Calculated properties

formula  symmetry  functional  remark  result
tetragonal zircon BiVO4  I41/amd  r2SCAN  -  computed Eg^dir 2.847 eV
VZr3CN3  #123  r²SCAN+SOC  not the ground state  density of electronic states g(E) within roughly 0.2 eV on either side of the Fermi level 0.340 states/eV per atom; largest local spin magnetic moment μ_spin 1.816 Bohr magnetons; largest single-atom μ_orb (magnitude) 0.028 Bohr magnetons
GaAlTa6P  #174  MACE-MPA-0 (machine-learned potential)  without LO-TO splitting  highest Γ-point phonon frequency 358 cm⁻¹
Sc2Li2SiS6  #9  MACE-MPA-0+D3(BJ) (machine-learned potential)  doubtful: it relaxed to a cell whose proportions differ from the given one's by over 8%  bulk modulus B 37 GPa